Computed values

crystal, system, theory, remark, "log10 of the reaction probability per collision from the gas (300 °C, if the layer doesn't block it)"
the reaction Al(CH3)3* → Al(CH3)2* + CH3* on Mo(110) precovered with 5.3 Br per nm², 1.12 nm² cell, harmonic transition-state theory on rev-vdW-DF2, "this method missed its lab check on clean surfaces' barriers; the layer rearranges into a higher form than its reference, and a lower one may exist; may be too fast, as any rise to the separated fragments isn't counted", 0.0